Computed values

monoclinic LaScAl₄ [C2/m, monoclinic], neutral missing Sc atom (VSc), 36-atom cell, from the pure elements; SG4 (remark: doubtful: it includes the strain energy of another functional's geometry); defect formation energy 1.86 eV
tetragonal TaFe₄Al₃ [P4/mmm, tetragonal], (110) face, 10.3 Å film; r2SCAN (remark: doubtful); surface energy 1.83 J/m2
orthorhombic UPt [Cmcm, orthorhombic], (001) face, 7.9 Å film; BEEF-vdW; computed energy band gap 0.00 eV; vs measured: bulk UPt (phase not stated): band gap 0 eV (a metal, no gap)
tetragonal Ru₃CoNi₂Al₆ [I4/mmm, tetragonal], neutral Ru-on-Al antisite (RuAl) (8-fold site), 24-atom cell; r2SCAN; DOS within ~0.4 eV of E_F 0.362 states/eV per atom; spin polarization near E_F 0.75 %; net μ_spin per cell 3.577 Bohr magnetons; largest atomic spin magnetic moment 1.625 Bohr magnetons
Sc₃Rh₂, thin film exposing the (0001) face, about 11 Å thick, with Hf for the outermost Sc; PBEsol; vacuum work function 2.99 eV
rhombohedral MgCdTe₂ [R3m, rhombohedral], (11-20) face, 9.2 Å film; HSE12; computed energy band gap 2.95 eV
Yb3Co [Pnma], (100) surface, 7.1 Å film; HISS; vacuum work function 2.49 eV
monoclinic Ba₂Sr₆Ca [C2/m, monoclinic], (100) face, 18.7 Å film; r²SCAN+SOC (remark: doubtful: it includes the strain energy of another functional's geometry); surface energy 0.43 J/m2
tetragonal Ca₂Pt₃CuGa₄ [P-4m2, tetragonal]; r2SCAN; a-axis length 4.248 Å; lattice parameter c 10.29 Å
monoclinic Cd₄Pt₄SiGe₃ [Pm, monoclinic]; r2SCAN; average volume per atom 17.7 Å^3/atom
trigonal NbV₅ [P-3m1, trigonal], (10-10) face, 14.8 Å film; AM05; vacuum work function 3.27 eV
monoclinic Ti₄CO₅ [C2/m, monoclinic], (100) face, 6.1 Å film; LDA+U (remark: doubtful: it includes the strain energy of another functional's geometry); surface energy 0.95 J/m2
monoclinic TaW₂ [C2/m, monoclinic], (100) face, 9.6 Å film; optPBE-vdW; DOS within ~0.2 eV of E_F 1.125 states/eV per atom
Ba6GaBiSb [P-6]; LDA; DOS within ~0.4 eV of E_F 0.966 states/eV per atom
orthorhombic Nb₄AlC₂ [Cmcm, orthorhombic], substitutional In impurity at the Al site (InAl), 1 in 4; HSE06; DOS within ~0.4 eV of E_F 0.341 states/eV per atom
hexagonal TiPdIn [P-62m, hexagonal], (10-10) face, 17.6 Å film; r2SCAN (remark: doubtful); vacuum work function 4.33 eV
orthorhombic In₃Al₂AsSb₄ [Imm2, orthorhombic], neutral missing Sb atom (VSb) (site 3 of 4), 30-atom cell, from the pure elements; LDA (remark: doubtful: it includes the strain energy of another functional's geometry); defect formation energy 3.82 eV
orthorhombic CaNbBi₂O₈ [Cmmm, orthorhombic], (010) face, 3.6 Å film; HSE06; vacuum work function 5.54 eV
LiAlP₂S₆, substitutional Se impurity at the P site (SeP) in a sheet, 1 in 8; sX-LDA; computed occupied-unoccupied gap 1.326 eV; net μ_spin per cell 1 Bohr magnetons; largest atomic spin magnetic moment 0.384 Bohr magnetons
orthorhombic Hf₂Ga₂Al [Fdd2, orthorhombic], neutral Ga-on-Al antisite (GaAl), 30-atom cell; HSE06; DOS within ~0.4 eV of E_F 0.383 states/eV per atom
Mn2NiO8, Tc substituting for Mn in a sheet, 1 in 6; GAM (remark: doubtful: it includes the strain energy of another functional's geometry); substitution energy E_sub -2.54 eV
monoclinic HfSeTe [P2/m, monoclinic]; LDA; DOS within ~0.4 eV of E_F 0.188 states/eV per atom
K₂HfH₆ [P6̄2m, No. 189], Rb-for-K substitution, 8.33% Rb substitution; HSE06; a-axis length 6.368 Å; lattice parameter c 3.272 Å; mean dopant-site bond length (CN = 9) 2.762 Å; relative variation of the volume per atom 0.938 %
M-type GdTaO₄, substitutional Au impurity at the Ta site (AuTa), 1 in 4; PBEsol; a-axis length 6.932 Å; b lattice parameter 10.93 Å; lattice parameter c 5.070 Å; mean dopant-site bond length (CN = 4) 1.995 Å; relative variation of the volume per atom 0.396 %
half-Heusler ZrIrAs [F-43m]; PBEsol; heat of formation -0.92 eV atom⁻¹
Sr2CeO4 [Pbam], (100) surface, 9.1 Å film; HSE06; electron affinity χ 2.64 eV
tetragonal Nb₅Al₃ [I4/mcm, tetragonal]; OFR2; DOS within ~0.4 eV of E_F 0.739 states/eV per atom
rhombohedral Cs₂NaCoF₆ [R-3m, rhombohedral], substitutional Sr impurity at the Na site (SrNa), 1 in 4; r²SCAN+rVV10; net μ_spin per cell 15 Bohr magnetons; largest atomic spin magnetic moment 3.188 Bohr magnetons
monoclinic HfZrNb₂S₈ [C2/m, monoclinic], substitutional Br impurity at the S site (BrS) (site 1 of 4), 1 in 16; LDA; DOS within ~0.4 eV of E_F 0.314 states/eV per atom
Ni2Pd4Ge3 [Amm2]; optB86b-vdW (remark: doubtful: it includes the strain energy of another functional's geometry); heat of formation -0.38 eV atom⁻¹
tetragonal BaCoSi [P4/nmm, tetragonal], neutral Ba self-interstitial (Baᵢ), 24-atom cell; PBEsol; maximum change in position of a host atom 0.398 Å
graphite (C) [P6₃/mmc, hexagonal], Co substitutional (CoC) (site 1 of 2), 6.25% Co; rev-vdW-DF2 (remark: doubtful); lattice parameter c 6.690 Å